Calculated properties

Ca<sub>2</sub>Pt<sub>2</sub>Zn (No. 71) | r2SCAN | ρ 8.53 g/cm3 | energy above the lowest-energy combination of other phases -29 meV per atom | atomization energy per atom 4.35 eV per atom | total density of states (TDOS) at E<sub>F</sub> 0.40 per eV per atom